DFT results

clean m-HfO2(-111), surface Hf atom (bonded to 6 O, and to Cl of the adsorbate; 0.9 Å below the adsorbate-free surface's top heavy atom; one of 3 alike) beside intact adsorbed Si2Cl6, coverage 0.76 per nm²
functional: PBEsol ΔSCF on r²SCAN+rVV10 geometries
remark: its lab check passed, but had no case like this; its calibration, in a metal, may not carry over; at best metastable, as a reacted form is lower; less sure for a transition metal in a compound
EB(Hf 4f7/2) (adsorbate-free surface E_vac = 0, calibrated to one experimental line): 21.41 eV